{"compound": "cubic Sc3TiCo16Au4", "space_group": "P-43m, No. 215", "method": "GGA-PBEsol", "density of states within about 0.4 eV of the Fermi energy [states/eV per atom]": 1.235, "DOS spin polarization near EF [%]": -67.76, "maximum atom-resolved spin moment [Bohr magnetons]": 1.492, "enthalpy of mixing ΔH_mix from the F-43m end members TiCo4Au and ScCo4Au [meV/atom]": 0.924}
{"compound": "rock salt scandium monosulphide", "space_group": "Fm-3m, No. 225", "method": "r2SCAN-L", "density of states within about 0.4 eV of the Fermi energy [states/eV per atom]": 0.555}
{"compound": "hexagonal LaRu2Ga3", "space_group": "P6/mmm, No. 191", "system": "neutral point defect Va(La), 36-atom host supercell", "method": "HSE", "density of states within about 0.4 eV of the Fermi energy [states/eV per atom]": 0.568}
{"compound": "TaNb3Co6Cu2", "space_group": "Cm", "system": "neutral Cu-on-Nb antisite (next to 10 Co, 2 Cu, 3 Nb and 1 Ta), 36-atom cell", "method": "r²SCAN", "density of states within about 0.4 eV of the Fermi energy [states/eV per atom]": 1.144}
{"compound": "hexagonal La5Sn3O", "space_group": "P63/mcm, No. 193", "method": "GGA-PBEsol", "density of states within about 0.4 eV of the Fermi energy [states/eV per atom]": 0.725}
{"compound": "cubic Laves phase PuPt2", "method": "r²SCAN", "density of states within about 0.4 eV of the Fermi energy [states/eV per atom]": 1.573, "DOS spin polarization near EF [%]": 69.18, "maximum atom-resolved spin moment [Bohr magnetons]": 5.137}
{"compound": "orthorhombic ZrNi2Cu3", "space_group": "Cmmm, No. 65", "method": "r²SCAN", "density of states within about 0.4 eV of the Fermi energy [states/eV per atom]": 0.582}
{"compound": "rhombohedral Al8C3N4", "space_group": "R-3m, No. 166", "system": "point defect Si(Al) (next to 3 C), x_Si = 12.5%", "method": "HSE", "density of states within about 0.4 eV of the Fermi energy [states/eV per atom]": 0.112}
{"compound": "monoclinic Au8CuGe2", "space_group": "C2/m, No. 12", "system": "neutral point defect Cu(i), 33-atom host supercell", "method": "WC", "remark": "doubtful: the cells may differ in a second way, such as a distortion that only some of them made, so their differences needn't come from the stated change", "density of states within about 0.4 eV of the Fermi energy [states/eV per atom]": 0.306}
{"compound": "trigonal Pt2S2SeTe", "space_group": "P3m1, No. 156", "system": "point defect Sb(Te) (site 2 of 2), 1/6 substitution", "method": "r2SCAN+D3(BJ)", "density of states within about 0.4 eV of the Fermi energy [states/eV per atom]": 0.184}
{"compound": "trigonal LaIrSbO6", "space_group": "P312, No. 149", "system": "point defect F(O), 1/18 substitution", "method": "BLYP", "density of states within about 0.4 eV of the Fermi energy [states/eV per atom]": 0.476, "DOS spin polarization near EF [%]": -31.59, "net spin magnetisation per cell [Bohr magnetons]": 1.99, "maximum atom-resolved spin moment [Bohr magnetons]": 0.451}
{"compound": "hexagonal Fe5Ge3", "space_group": "P63/mcm, No. 193", "system": "point defect Al(Fe) (8-fold site), 1/20 substitution", "method": "GGA-PBEsol", "density of states within about 0.4 eV of the Fermi energy [states/eV per atom]": 0.912, "DOS spin polarization near EF [%]": -52.51, "net spin magnetisation per cell [Bohr magnetons]": 30.31, "maximum atom-resolved spin moment [Bohr magnetons]": 2.021}